Calculated properties

We ran PBEsol on GeSiO4 (P-421m) (biaxially strained by +2% in the (001) plane) and found that its V/N is 8.9 Å³ per atom.